DFT results

| Crystal | Case | Functional | Remark | Result |
|---|---|---|---|---|
| β-Si3N4(0001) with surface group densities of 6.0 nm⁻² for NH2 and 6.0 nm⁻² for NH | etch step (*N)2(*NH)Si(OH) + H2O(g) + NH3(g) → (*N)(*NH)Si(OH)2 + *NH + NH3(g) (H2O breaking the Si-N back bond (to *N), with NH3 as the proton's relay), cell area 1.50 nm² | transition-state theory on HSE06-D3(BJ)//r2SCAN+rVV10 with a ωB97M-V cluster correction | r2SCAN+rVV10 missed its lab check on barriers; this method's largest rise lies between other states | log10 of the forward rate constant (s⁻¹) at 25 °C, starting from the adsorbed reactant -27.6; log10 of the forward rate constant (s⁻¹) at 250 °C, starting from the adsorbed reactant -10.8; log10 of the forward rate constant (s⁻¹) at 600 °C, starting from the adsorbed reactant -1.9 |
| α-cristobalite SiO2(101) with 4.9 single silanols per nm² | reaction O-SiHCl2* + N2O → O-SiCl2(OH)* + N2 (oxidant's insertion; following O-H* + SiHCl3 → O-SiHCl2* + HCl; the grafted Si is bonded to one O of the surface), 1.63 nm² cell | transition-state theory on HSE06-D3(BJ)//r2SCAN+rVV10 | not checked against measurements | log_10 k(300 °C) for barrier crossing by the adsorbed reactant (k in s⁻¹) -6.2; log_10 k(400 °C) for barrier crossing by the adsorbed reactant (k in s⁻¹) -3.4 |
| hydroxylated m-HfO2(-111) with 2.3 terminal and 2.3 bridging OH groups per nm² | reaction O-H* + O-Zr(NMe2)3* → (O)2Zr(NMe2)2* + HNMe2 (later ligand exchange; following O-H* + Zr(NMe2)4 → O-Zr(NMe2)3* + HNMe2; the grafted Zr is bonded to two O of the surface), 1.31 nm² supercell | transition-state theory on ωB97M-V//r2SCAN+rVV10 | r2SCAN+rVV10 missed its lab check on barriers; the products lie above the transition state | log10 of k in 1/s for the activated step at a temperature of 100 °C -5.6; log10 of k in 1/s for the activated step at a temperature of 200 °C -1.8; log10 of k in 1/s for the activated step at a temperature of 300 °C 0.6; log10 of k in 1/s for the activated step at a temperature of 400 °C 2.3 |
| Si(001)-(2×1), bare except at the reaction site | reaction Ga(CH3)2* → GaCH3* + CH3* (decomposition of an adsorbed fragment; the group's CH3 moves to a surface Si atom that is three or more bonds from its site, and its Ga atom bonds to a surface Si atom that is two bonds from its site) at the two atoms of one dimer (Si-Ga(CH3)2 and Si-CH3), 2.36 nm² supercell | transition-state theory on rev-vdW-DF2//r2SCAN+rVV10 | r2SCAN+rVV10 missed its lab check on barriers; a state with two lone dangling bonds may have a lower, spin-polarized form; the reference surface relaxed to a lower form | log10 of k in 1/s for the activated step at a temperature of 400 °C 10.8; log10 of k in 1/s for the activated step at a temperature of 600 °C 11.1; log10 of k in 1/s for the activated step at a temperature of 800 °C 11.3; log10 of k in 1/s for the activated step at a temperature of 1000 °C 11.4 |
| (111)-oriented germanium in which every top surface atom carries one H atom | etch step (*Ge)GeH2Cl + HF(g) + H2O(g) → *GeH + GeH2ClF(g) + H2O(g) (HF breaking the last Ge-Ge back bond, with H2O as the proton's relay), cell area 1.25 nm² | transition-state theory on rev-vdW-DF2//r2SCAN+rVV10 | r2SCAN+rVV10 missed its lab check on barriers; a barrierless path may exist | log10 of the forward rate constant (s⁻¹) at 25 °C, starting from the adsorbed reactant -13.3; log10 of the forward rate constant (s⁻¹) at 250 °C, starting from the adsorbed reactant -3.1; log10 of the forward rate constant (s⁻¹) at 600 °C, starting from the adsorbed reactant 2.3 |